Computed values

Compound  Space group  System  Functional  Remark  Result
pyrochlore indium pyrosilicate  -  +2% biaxial strain parallel to (001), zero out-of-plane strain  DFT-HSE06  -  ⟨dNN⟩ 1.884 Å; shortest center-to-vertex distance in the Si coordination polyhedron 1.811 Å; maximum distance from Si to its first-shell neighbors 1.832 Å
ordered Ta₃Ga₀.₅Al₀.₅  P6̄m2  using the Zr₆GaAl cell parameters  DFT-r2SCAN  -  ⟨dNN⟩ 2.950 Å; Ta-site bond length averaged over the 12 nearest neighbours 3.080 Å
Cu₄Ti₃  I4/mmm  +2.4% biaxial strain parallel to (001), zero out-of-plane strain  DFT-r2SCAN  -  ⟨dNN⟩ 2.624 Å; shortest center-to-vertex distance in the Ti coordination polyhedron 2.651 Å; maximum distance from Ti to its first-shell neighbors 3.191 Å
PtCo₂  Cmcm  90° spin-spiral state  DFT-PBEsol  -  ⟨dNN⟩ 2.519 Å
Mg2As2O7  P-1  on the lattice of Mg2V2O7  DFT-PBEsol  -  ⟨dNN⟩ 1.753 Å; As-site bond length averaged over the 4 nearest neighbours 1.720 Å
Fe₃VTa₂  R3̄m  +4.5% biaxial strain parallel to (0001), zero out-of-plane strain  DFT-PBEsol  -  ⟨dNN⟩ 2.511 Å; shortest center-to-vertex distance in the V coordination polyhedron 2.389 Å; maximum distance from V to its first-shell neighbors 2.389 Å
InKAs  C2/m  using the RbInAs cell parameters  DFT-PBEsol  -  ⟨dNN⟩ 2.944 Å; K-site bond length averaged over the 3 nearest neighbours 3.353 Å
In2ZrCl6  R-3  on the lattice of In2ZrBr6  r2SCAN+rVV10  -  ⟨dNN⟩ 2.656 Å; average distance from the Cl site to the atoms in its nearest-neighbour shell 2.486 Å
SnZr₂SSe₅  Cm  +1.6% biaxial strain parallel to (001), zero out-of-plane strain  r2SCAN+D3(BJ)  -  ⟨dNN⟩ 2.642 Å; shortest center-to-vertex distance in the S coordination polyhedron 2.539 Å; maximum distance from S to its first-shell neighbors 2.693 Å
CuCoTi₄  P4/mmm  +1% biaxial strain parallel to (110), zero out-of-plane strain  DFT-PBEsol  -  ⟨dNN⟩ 2.620 Å; shortest center-to-vertex distance in the Co coordination polyhedron 2.552 Å; maximum distance from Co to its first-shell neighbors 2.569 Å
Pd₆FeMn₂  Fmmm  shear strain of +1.5% between the [100] and [010] directions  DFT-PBEsol  not the ground state  ⟨dNN⟩ 2.608 Å; shortest center-to-vertex distance in the Mn coordination polyhedron 2.609 Å; maximum distance from Mn to its first-shell neighbors 2.805 Å
C₁₈H₁₆N₂O₄  P1̄  -3% biaxial strain parallel to (100), zero out-of-plane strain  HSE06+D3  -  ⟨dNN⟩ 1.123 Å; shortest center-to-vertex distance in the C coordination polyhedron 1.080 Å; maximum distance from C to its first-shell neighbors 1.468 Å
Mo2AlN  P63/mmc  +2% biaxial strain in the (11-20) plane, other dimensions held  DFT-r2SCAN  -  ⟨dNN⟩ 2.336 Å; shortest center-to-vertex distance in the N coordination polyhedron 2.170 Å; maximum distance from N to its first-shell neighbors 2.190 Å
Ag4SeF2  I4/mmm  on the lattice of Ag4SF2  HSE06+D3  -  ⟨dNN⟩ 2.200 Å; Se-site bond length averaged over the 6 nearest neighbours 2.419 Å
ZnSnSb2  I-42d  +3% uniaxial strain along [100], other dimensions held  DFT-r2SCAN  -  ⟨dNN⟩ 2.721 Å; shortest center-to-vertex distance in the Sn coordination polyhedron 2.857 Å; maximum distance from Sn to its first-shell neighbors 2.860 Å
PdV₂Ta₆  Immm  ε = +1.5% along [010], all other strain components zero  DFT-r2SCAN  -  ⟨dNN⟩ 2.763 Å; shortest center-to-vertex distance in the Ta coordination polyhedron 2.754 Å; maximum distance from Ta to its first-shell neighbors 3.298 Å